Calculated properties

an MFM capacitor at V = 0 (film: Pca21 Hf0.5Zr0.5O2 (001), both electrodes: TiN (111) with Ti termination) (8 cation planes thick, ordered alloy, rock-salt TiN strained to fit the film, abrupt single-domain model, polarization counted from cubic fluorite, with 1/2 O removed and 1/2 N added for each outermost cation at its top interface, polarized away from the top interface, planes counted from the interface that the polarization points away from) was studied in r2SCAN+rVV10 (remark: not checked against measurements; the film became distorted at an interface), where its cation ⟨q_Bader⟩ in cation layer 7 equals 2.54 e and its cation ⟨q_Bader⟩ in cation layer 8 equals 1.97 e.

Within r2SCAN+rVV10, a shorted capacitor of wurtzite Al0.67Sc0.33N (0001) on Pt(111) and under W-ended WN(0001) (8 cation planes thick, ordered alloy with zigzag chains of the rarer cation, fcc Pt and NiAs-type WN strained to fit the film, abrupt single-domain model, polarized away from the top interface, planes counted from the interface that the polarization points away from) (remark: not checked against measurements) is found to have a cation ⟨q_Bader⟩ in cation layer 7 of 2.23 e and a cation ⟨q_Bader⟩ in cation layer 8 of 2.18 e.